Calculated properties

HSE06 ΔSCF on r²SCAN+rVV10 geometries gives a C atom (in C4H11OSi; bonded to 2 H, O and C) of the adsorbed product of the step O-H* + SiMe3(OEt) → O-SiMe2(OEt)* + CH4 on amorphous SiO2 with 4.1 OH per nm² (coverage 0.69 per nm²) (remark: not checked against measurements; one small patch, and a learned potential made the glass; the surface is metastable, as it has a lower form; the product may have lower forms) a core-level C 1s binding-energy shift (relative to C bonded to 2 H, O and C in gaseous SiMe3(OEt)) of 0.04 eV.

PBEsol ΔSCF on r²SCAN+rVV10 geometries predicts that a C atom (bonded to H, 2 C and Ru, and to Ru of the surface; one of 2 alike) of intact adsorbed RuCp2 on pristine RuAl(110) (coverage 1.00 per nm²) (remark: not checked against measurements; at best metastable, as a reacted form is lower) has a core-level C 1s binding-energy shift (relative to C bonded to H, 2 C and Ru in gaseous RuCp2, after adding the adsorbate-free surface's work function) of -0.46 eV.

PBEsol ΔSCF on r²SCAN+rVV10 geometries gives a C atom (in CH3; bonded to 3 H, and to Si of the surface) of reacted InMe3 (split into C2H6FIn (with F from the slab, with no bond to the surface) and CH3 (on Si)) on Si(100)-(2×1), with one F on each dimer atom (coverage 0.85 per nm²) (remark: not checked against measurements; other products may be lower) a core-level C 1s binding-energy shift (relative to C bonded to 3 H and In in gaseous InMe3) of 0.61 eV.

HSE06 ΔSCF on r²SCAN+rVV10 geometries gives a C atom (bonded to 2 H, O and C) of intact adsorbed EtOH on Al<sub>2</sub>O<sub>3</sub> (amorphous, 7.2 surface OH per nm²) (coverage 0.90 per nm²) (remark: not checked against measurements; one small patch, and a learned potential made the glass; the surface is metastable, as it has a lower form) a core-level C 1s binding-energy shift (relative to C bonded to 2 H, O and C in gaseous EtOH) of 0.36 eV.

HSE06 ΔSCF on r²SCAN geometries predicts that C<sub>Al</sub> in wurtzite AlN (charge -1, atom: C with 3 N at 1.58 to 1.59 Å and 2 Al at 2.21 to 2.23 Å, part of the defect) (remark: such values missed their lab check) has a core-level C 1s binding-energy shift (relative to C on N's site at charge -1) of 5.52 eV.

HSE06 ΔSCF on r²SCAN+rVV10 geometries gives a C atom (in C3H9Si; bonded to 3 H and Si; one of 3 alike) of reacted SiMe3Cl (split into C3H9Si (on O) and Cl (on Zn)) on (0001) face of wurtzite-structure ZnO after hydroxylation, carrying 5.6 OH bridges per nm² (coverage 0.92 per nm²) (remark: not checked against measurements; the slab has an unscreened polarization field; other products may be lower) a core-level C 1s binding-energy shift (relative to C bonded to 3 H and Si in gaseous SiMe3Cl) of -2.81 eV.

PBEsol ΔSCF on HSE06 geometries predicts that a C atom (bonded to 1 C at 1.53 Å and 3 Si at 1.92 to 2.03 Å; 0.8 Å from the defect's centre; 1.3 Å into the 4H-SiC from the interface at the Si face (0001) of 4H-SiC) at a regular C-C bond (charge +2; 1.2 Å into the 4H-SiC from the interface at the Si face (0001) of 4H-SiC) in a stack of SiO<sub>2</sub> on 4H-SiC(0001) and (000-1) (model 4) (remark: atoms' shifts narrowly missed their lab check; one small model of the interface; a bond of the stack has broken; a final state kept from drawing electrons into an empty level) has a core-level C 1s binding-energy shift (relative to the same atom without the defect) of 1.36 eV, an initial-state part of the C 1s shift (relative to the same atom without the defect) of 1.53 eV and a final-state (screening) part of the C 1s shift (relative to the same atom without the defect) of -0.17 eV.

RPBE ΔSCF on r²SCAN+rVV10 geometries gives a C atom (in C3H7Cl2Si; bonded to 2 H, C and Si) of reacted Si(nPr)Cl3 (split into C3H7Cl2Si (on Ru) and Cl (on Ru)) on adsorbate-free Ru (0001) facet (coverage 0.99 per nm²) (remark: not checked against measurements; other products may be lower) a core-level C 1s binding-energy shift (relative to C bonded to 2 H, C and Si in gaseous Si(nPr)Cl3, after adding the adsorbate-free surface's work function) of -1.66 eV.

r²SCAN ΔSCF on r²SCAN+rVV10 geometries gives a C atom (bonded to 3 H and Al; C-Al 1.97 Å) of intact adsorbed AlMe3 on InGaZnO<sub>4</sub> (amorphous, 6.9 surface OH per nm²) (coverage 0.86 per nm²) (remark: not checked against measurements; one small patch, and a learned potential made the glass; the surface is metastable, as it has a lower form; at best metastable, as a reacted form is lower) a core-level C 1s binding-energy shift (relative to C bonded to 3 H and Al in gaseous AlMe3) of -1.78 eV, an initial-state part of the C 1s shift (relative to C bonded to 3 H and Al in gaseous AlMe3) of -0.99 eV and a final-state (screening) part of the C 1s shift (relative to C bonded to 3 H and Al in gaseous AlMe3) of -0.79 eV.

RPBE ΔSCF on r²SCAN+rVV10 geometries predicts that a C atom (bonded to H, 2 C and Ru; one of 4 alike) of intact adsorbed tricarbonyl(1,3-cyclohexadiene)ruthenium on adsorbate-free Mo (110) facet (coverage 0.89 per nm²) (remark: not checked against measurements; a charge-transfer final state, so the main line may lie higher) has a core-level C 1s binding-energy shift (relative to C bonded to H, 2 C and Ru in gaseous Ru(chd)(CO)3, 1.43, 1.51 and 2.22 Å from its heavy neighbours, after adding the adsorbate-free surface's work function) of -1.55 eV.

PBEsol ΔSCF on r²SCAN+rVV10 geometries gives a C atom (in C3H9HfNO; bonded to 3 H and C) of the adsorbed product of the step (O)2Hf(NEtMe)2* + H2O → (O)2Hf(NEtMe)(OH)* + HNEtMe (earlier: Hf(NEtMe)4 binds at O-H and loses NEtMe as HNEtMe, then the grafted group loses NEtMe as HNEtMe to another O-H) on monoclinic HfO<sub>2</sub>(-111) hydroxylated to 2.3 bridged and 2.3 terminal OH groups/nm² (coverage 0.76 per nm²) (remark: not checked against measurements; the product may have lower forms) a core-level C 1s binding-energy shift (relative to C bonded to 3 H and C in gaseous Hf(NEtMe)4) of 0.00 eV.

RPBE ΔSCF on r²SCAN+rVV10 geometries predicts that a C atom (in C2H5S; bonded to 2 H, C and S) of reacted EtSH (split into C2H5S (on Rh) and H (on Rh)) on adsorbate-free Rh (111) facet (coverage 1.01 per nm²) (remark: not checked against measurements; other products may be lower) has a core-level C 1s binding-energy shift (relative to C bonded to 2 H, C and S in gaseous EtSH, after adding the adsorbate-free surface's work function) of -1.60 eV.

RPBE ΔSCF on r²SCAN+rVV10 geometries gives a C atom (in C4MoO4; bonded to O and Mo; one of 3 alike) of reacted Mo(CO)6 (split into C4MoO4 (on Ir) and 2 × CO (on Ir)) on adsorbate-free Ir (111) facet (coverage 0.98 per nm²) (remark: not checked against measurements; other products may be lower) a core-level C 1s binding-energy shift (relative to C bonded to O and Mo in gaseous hexacarbonylmolybdenum, after adding the adsorbate-free surface's work function) of -2.30 eV.

PBEsol ΔSCF on r²SCAN geometries gives B<sub>Si</sub>-P<sub>Si</sub> in 4H-SiC (space group P6<sub>3</sub>mc) (4H polytype, charge 0, on the Si site with 4 C at 1.89 to 1.90 Å and the Si site with 4 C at 1.88 to 1.89 Å, atom: C with 1 P at 1.82 Å, 1 B at 1.84 Å and 2 Si at 1.91 Å, 1.8 Å from the defect) (remark: such values missed their lab check) a core-level C 1s binding-energy shift (relative to the same site in the perfect crystal) of 0.51 eV and a core-level C 1s binding-energy shift (relative to the mean over C's sites in the perfect crystal) of 0.48 eV.

PBEsol ΔSCF on r²SCAN+rVV10 geometries gives a C atom (in C10H24N3W; bonded to N and 3 C; one of 2 alike) of the adsorbed product of the step N-H* + W(NtBu)2(NMe2)2 → N-W(NtBu)2(NMe2)* + HNMe2 on β-Si<sub>3</sub>N<sub>4</sub>(0001) surface with 6.0 NH<sub>2</sub> and 6.0 NH groups per nm² (coverage 0.67 per nm²) (remark: not checked against measurements; the product may have lower forms) a core-level C 1s binding-energy shift (relative to C bonded to N and 3 C in gaseous W(NtBu)2(NMe2)2) of -0.90 eV.

r²SCAN ΔSCF on r²SCAN+rVV10 geometries gives a C atom (in C6H16N, which has no bond to the surface; bonded to 2 H, N and C; one of 3 alike) of reacted NEt3 (turned into C6H16N (with H from the slab, with no bond to the surface)) on TiN(111) with a complete O monolayer at the would-be N positions and 1/3 ML of H bound to O (coverage 1.08 per nm²) (remark: not checked against measurements; an idealized termination; other products may be lower; the hole is probably overscreened in this small cell; a charge-transfer final state, so the main line may lie higher) a core-level C 1s binding-energy shift (relative to C bonded to 2 H, N and C in gaseous NEt3, after adding the adsorbate-free surface's work function) of 0.32 eV and a final-state (screening) part of the C 1s shift (relative to C bonded to 2 H, N and C in gaseous NEt3, after adding the adsorbate-free surface's work function) of -1.46 eV.